Simulation summary

the aqueous cleavage of the Si-N bond of Si(OSiH3)3-NHSiH3 (a cluster model of silicon oxynitride) by HF2⁻ with NH4⁺ (3 further explicit waters, etchant at 1 mol/L, its parts already together, associative path) was studied in PBE0-D3(BJ)/SMD//B3LYP-D4 (remark: this method missed its lab check; ωB97M-V's Si-N barriers are far below those from measured etch rates), where its activation free energy at 25 °C (largest rise from the reactants or any earlier minimum) equals 58.4 kJ mol⁻¹ and its common logarithm of the transition-state theory (TST) rate per bond per second with 1 molar pre-associated etchant at 25 °C equals 2.6.

the cleavage of the Si–Si bond in the Si cluster model Si(SiH3)F2-SiH3 by aqueous F⁻ (no extra explicit waters, [etchant] = 1 mol/L, by an associative mechanism) was studied in LC-ωPBE-D3(BJ)/SMD//B3LYP-D4 (remark: this method missed its lab check; rough, as its top isn't a saddle; with so few waters the barrier may be far off), where its activation free energy at 25 °C (largest rise from the reactants or any earlier minimum) equals 89.0 kJ mol⁻¹ and its log10(k_Eyring/s⁻¹) per bond at 25 °C with 1 mol/L etchant equals -2.8.

Within PBE0-D3(BJ)/SMD//B3LYP-D4, Si–N bond cleavage by aqueous OH⁻ in the silicon nitride cluster model Si(NH2)2(OH)-NHSiH3 (6 added explicit waters, c(etchant) = 1 mol/L, along the associative path) (remark: this method missed its lab check; ωB97M-V's Si-N barriers are far below those from measured etch rates) is found to have an activation free energy at 25 °C (largest rise from the reactants or any earlier minimum) of 61.3 kJ mol⁻¹ and a log10(k_Eyring/s⁻¹) per bond at 25 °C with 1 mol/L etchant of 2.0.

Within LC-ωPBE-D3(BJ)/SMD//B3LYP-D4, H2F3⁻-mediated Si–O bond scission in the SiO2 model cluster Si(OSiH3)2(OH)-OH in water (3 added explicit waters, c(etchant) = 1 mol/L, along the associative path) (remark: this method missed its lab check) is found to have an activation free energy at 25 °C (largest rise from the reactants or any earlier minimum) of 57.4 kJ mol⁻¹ and a log10(k_Eyring/s⁻¹) per bond at 25 °C with 1 mol/L etchant of 2.7.

Within ωB97M-V/C-PCM//B3LYP-D4, the cleavage of the Si–O bond in the Ga silicate model cluster SiF3-OGa(OH)2(H2O) by aqueous HF (3 added explicit waters, c(etchant) = 1 mol/L, along the associative path) (remark: this method missed its lab check; the metal has fewer neighbors than in many solids, so may react far more easily than its film; the metal may hold too few waters; forms with a further bridge, which can be much lower, were left out) is found to have an activation free energy at 25 °C (largest rise from the reactants or any earlier minimum) of 37.6 kJ mol⁻¹ and a log10(k_Eyring/s⁻¹) per bond at 25 °C with 1 mol/L etchant of 6.2.

Within LC-ωPBE-D3(BJ)/SMD//B3LYP-D4, the aqueous cleavage of the Si-C bond of SiF3-CH2OH (a cluster model of a low-k film, as made or after a plasma) by acid hydrolysis with H3O⁺ (3 further explicit waters, etchant at 1 mol/L, associative path) (remark: this method missed its lab check; probably too high, as the hydronium must stay beside the bond) is found to have an activation free energy at 25 °C (largest rise from the reactants or any earlier minimum) of 166.6 kJ mol⁻¹ and a log10(k_Eyring/s⁻¹) per bond at 25 °C with 1 mol/L etchant of -16.4.

Within PBE0-D3(BJ)/SMD//B3LYP-D4, the aqueous cleavage of the Ti-O bond of Ti(OH)3-OTi(OH)3 (a cluster model of TiO2) by HF2⁻ with NH4⁺ (3 further explicit waters, etchant at 1 mol/L, its parts already together, a path on which the metal first binds the new group) (remark: this method missed its lab check; B3LYP-D4 and ωB97M-V disagree, so the saddle may be misplaced; the metal has fewer neighbors than in many solids, so may react far more easily than its film; the metal may hold too few waters; ωB97M-V's barriers on metals are below measured ones; forms with a further bridge, which can be much lower, were left out) is found to have an activation free energy at 25 °C (largest rise from the reactants or any earlier minimum) of 42.8 kJ mol⁻¹ and a common logarithm of the transition-state theory (TST) rate per bond per second with 1 molar pre-associated etchant at 25 °C of 5.3.

Within LC-ωPBE-D3(BJ)/SMD//B3LYP-D4, H3O⁺-promoted hydrolysis of the Ge–O bond of the SiGe oxide model cluster GeF3-OSiH3 in water (explicit solvation by 3 further H2O, 1 mol dm⁻³ etchant, associative mechanism as an alternative to the lowest route found) (remark: this method missed its lab check; rough, as a constrained structure stands in for a saddle; the vibrations don't confirm a saddle) is found to have an activation free energy at 25 °C (largest rise from the reactants or any earlier minimum) of 52.9 kJ mol⁻¹.

Within LC-ωPBE-D3(BJ)/SMD//B3LYP-D4, OH⁻-mediated Si–Ge bond scission in the SiGe model cluster Si(GeH3)(OH)2-GeH3 in water (1 further explicit water, etchant at 1 mol/L, associative path) (remark: this method missed its lab check; with so few waters the barrier may be far off; ωB97M-V's barriers for Ge and SiGe are far above those from measured etch rates) is found to have an activation free energy at 25 °C (largest rise from the reactants or any earlier minimum) of 52.0 kJ mol⁻¹ and a log10(k_Eyring/s⁻¹) per bond at 25 °C with 1 mol/L etchant of 3.7.

the Si-Si bond-breaking attack of HF2⁻(aq) on the Si(SiH3)(OH)2-SiH3 cluster model of silicon (1 further explicit water, etchant at 1 mol/L, associative path) was studied in ωB97M-V/SMD//B3LYP-D4 (remark: this method missed its lab check; with so few waters the barrier may be far off), where its activation free energy at 25 °C (largest rise from the reactants or any earlier minimum) equals 51.7 kJ mol⁻¹, its log10(k_Eyring/s⁻¹) per bond at 25 °C with 1 mol/L etchant equals 3.7 and its Eyring log(k2/M⁻¹ s⁻¹) per bond at 25 °C and infinite dilution equals 3.7.

HF2⁻-mediated W–O bond scission in the WO3 model cluster WO2(OH)-OWO2OH in water (4 extra explicit H2O, [etchant] = 1 M, incoming ligand coordinates to the metal first) was studied in ωB97M-V/SMD//B3LYP-D4 (remark: this method missed its lab check; the metal has fewer neighbors than in many solids, so may react far more easily than its film; the metal may hold too few waters; ωB97M-V's barriers on metals are below measured ones; forms with a further bridge, which can be much lower, were left out), where its activation free energy at 25 °C (largest rise from the reactants or any earlier minimum) equals 56.9 kJ mol⁻¹ and its log10(k_Eyring/s⁻¹) per bond at 25 °C with 1 mol/L etchant equals 2.8.

the oxidative attack of H2O2 on the Si–Si bond of SiH(SiH3)2–SiH3 (a cluster representing silicon) in water (2 additional explicit water molecules, 1 M etchant, single-step oxidation, alternative to the lowest pathway found) was studied in PBE0-D3(BJ)/SMD//B3LYP-D4 (remark: this method missed its lab check), where its activation free energy at 25 °C (largest rise from the reactants or any earlier minimum) equals 122.9 kJ mol⁻¹.

Within ωB97M-V/C-PCM//B3LYP-D4, the aqueous cleavage of the Si-C bond of SiF3-CH2F (a cluster model of a low-k film, as made or after a plasma) by HF2⁻ (3 added explicit waters, c(etchant) = 1 mol/L, along the associative path) (remark: this method missed its lab check) is found to have an activation free energy at 25 °C (largest rise from the reactants or any earlier minimum) of 96.7 kJ mol⁻¹ and a log10(k_Eyring/s⁻¹) per bond at 25 °C with 1 mol/L etchant of -4.2.

Within ωB97M-V/SMD//B3LYP-D4, the aqueous cleavage of the Si-O bond of SiF3-OSiH3 (a cluster model of SiO2) by acetic acid (3 further explicit waters, etchant at 1 mol/L, an alternative to the lowest path found, associative path) (remark: this method missed its lab check; a structure keeps a stray imaginary mode) is found to have an activation free energy at 25 °C (largest rise from the reactants or any earlier minimum) of 61.6 kJ mol⁻¹.

Within ωB97M-V/C-PCM//B3LYP-D4, OH⁻-mediated Ge–Si bond scission in the SiGe model cluster Ge(SiH3)(OH)2-SiH3 in water (4 added explicit waters, c(etchant) = 1 mol/L, along the associative path) (remark: this method missed its lab check; ωB97M-V's barriers for Ge and SiGe are far above those from measured etch rates) is found to have an activation free energy at 25 °C (largest rise from the reactants or any earlier minimum) of 63.9 kJ mol⁻¹ and a log10(k_Eyring/s⁻¹) per bond at 25 °C with 1 mol/L etchant of 1.6.

Within LC-ωPBE-D3(BJ)/SMD//B3LYP-D4, the aqueous cleavage of the Si-O bond of Si(OH)3-OSO2OH (a cluster model of SiO2 in sulfuric acid) by H3PO4 with H3O⁺ (associative mechanism, 3 additional explicit waters, preformed etchant complex at 1 mol/L) (remark: this method missed its lab check) is found to have an activation free energy at 25 °C (largest rise from the reactants or any earlier minimum) of 44.7 kJ mol⁻¹ and a common logarithm of the transition-state theory (TST) rate per bond per second with 1 molar pre-associated etchant at 25 °C of 5.0.

Within r2SCAN-D4/SMD//B3LYP-D4, the aqueous cleavage of the Sn-O bond of Sn(CH3)(OH)2-OSn(OH)2CH3 (a cluster model of a tin-oxo resist) by water (pure-water hydrolysis, 3 explicit water molecules added) (remark: this method missed its lab check; the metal has fewer neighbors than in many solids, so may react far more easily than its film; the metal may hold too few waters; ωB97M-V's barriers on metals are below measured ones; forms with a further bridge, which can be much lower, were left out) is found to have an activation free energy at 25 °C (largest rise from the reactants or any earlier minimum) of 17.3 kJ mol⁻¹ and a per-bond log10 TST rate (rate in s⁻¹) in water alone at T = 25 °C of 9.8.

Within ωB97M-V/C-PCM//B3LYP-D4, the aqueous cleavage of the Si-O bond of SiF3-OSi(OH)F2 (a cluster model of SiO2) by water (helped by H3PO4) (3 further explicit waters, etchant at 1 mol/L, an alternative to the lowest path found, associative path) (remark: this method missed its lab check; rough, as a constrained structure stands in for a saddle) is found to have an activation free energy at 25 °C (largest rise from the reactants or any earlier minimum) of 60.7 kJ mol⁻¹.

Within ωB97M-V/SMD//B3LYP-D4, the aqueous cleavage of the Si-Si bond of SiHF2-SiH3 (a cluster model of silicon) by OH⁻ with N(CH3)4⁺ (3 further explicit waters, etchant at 1 mol/L, its parts already together, an alternative to the lowest path found, associative path) (remark: this method missed its lab check; rough, as a constrained structure stands in for a saddle) is found to have an activation free energy at 25 °C (largest rise from the reactants or any earlier minimum) of 52.8 kJ mol⁻¹.

Within ωB97M-V/C-PCM//B3LYP-D4, the aqueous cleavage of the Ge-Ge bond of Ge(OH)-Ge at a corner of a ten-atom cage cut from germanium and capped with H, as on a (111) face (a cluster model of germanium) by HF (3 added explicit waters, c(etchant) = 1 mol/L, along the associative path) (remark: this method missed its lab check; rough, as its top isn't a saddle; ωB97M-V's barriers for Ge and SiGe are far above those from measured etch rates) is found to have an activation free energy at 25 °C (largest rise from the reactants or any earlier minimum) of 138.2 kJ mol⁻¹ and a log10(k_Eyring/s⁻¹) per bond at 25 °C with 1 mol/L etchant of -11.4.

the aqueous cleavage of the Ge-Si bond of GeH2(SiH3)-SiH3 (a cluster model of SiGe) by HF2⁻ (2 further explicit waters, etchant at 1 mol/L, direct path with no adduct) was studied in DLPNO-CCSD(T)/CBS//B3LYP-D4 plus ωB97M-V/SMD solvation (remark: this method missed its lab check; ωB97M-V's barriers for Ge and SiGe are far above those from measured etch rates), where its activation free energy at 25 °C (largest rise from the reactants or any earlier minimum) equals 173.6 kJ mol⁻¹ and its log10(k_Eyring/s⁻¹) per bond at 25 °C with 1 mol/L etchant equals -17.6.

Within ωB97M-V/SMD//B3LYP-D4, water attack facilitated by HF(aq) on the SiN_x model cluster Si(NH2)3-NH2 with rupture of the Si–N bond (3 added explicit waters, c(etchant) = 1 mol/L, along the associative path) (remark: this method missed its lab check; another of the molecules may react from a side branch more easily; ωB97M-V's Si-N barriers are far below those from measured etch rates) is found to have an activation free energy at 25 °C (largest rise from the reactants or any earlier minimum) of 39.5 kJ mol⁻¹ and a log10(k_Eyring/s⁻¹) per bond at 25 °C with 1 mol/L etchant of 5.9.

SiF3–NHSi(CH3)3 + H2O (aqueous Si–N cleavage assisted by H3PO4, SiCN cluster model) (explicit solvation by 3 further H2O, 1 mol dm⁻³ etchant, associative mechanism as an alternative to the lowest route found) was studied in r2SCAN-D4/SMD//B3LYP-D4 (remark: this method missed its lab check; ωB97M-V's Si-N barriers are far below those from measured etch rates), where its activation free energy at 25 °C (largest rise from the reactants or any earlier minimum) equals 53.5 kJ mol⁻¹.

Within ωB97M-V/C-PCM//B3LYP-D4, the Ge–O bond-breaking reaction in aqueous HF2⁻ etching of SiGe oxide, modeled by the Ge(OH)F2-OSiH3 cluster (3 added explicit waters, c(etchant) = 1 mol/L, along the associative path) (remark: this method missed its lab check) is found to have a Gibbs free energy barrier at 25 °C (largest rise from the reactants or any preceding minimum, including off-path minima) of 42.8 kJ mol⁻¹ and a log10(k_Eyring/s⁻¹) per bond at 25 °C with 1 mol/L etchant of 5.3.